Simulation summary

amorphous HfO<sub>2</sub> film on a monolayer of WS<sub>2</sub>, S vacancy (charge 0; 1.5 Å into the monolayer WS2 from the interface; nearest its centre are W at 2.3 Å, W at 2.4 Å and W at 2.5 Å) in a stack; PBEsol on HSE06+D3(BJ) geometries (remark: atoms' shifts narrowly missed their lab check; one small model of the interface); initial-state S 2p binding-energy shift caused by the defect (mean over 2 atoms 3.2 Å from the defect's centre, the higher in value of 2 sorts there) -0.01 eV; initial-state O 1s binding-energy shift caused by the defect (one atom 3.4 Å from the defect's centre) 0.00 eV; initial-state W 4f binding-energy shift caused by the defect (one atom 3.8 Å from the defect's centre) 0.02 eV; initial-state O 1s binding-energy shift caused by the defect (one atom 3.9 Å from the defect's centre) -0.01 eV; initial-state W 4f binding-energy shift caused by the defect (one atom 3.9 Å from the defect's centre) 0.03 eV; initial-state Hf 4f binding-energy shift caused by the defect (one atom 4.0 Å from the defect's centre) 0.01 eV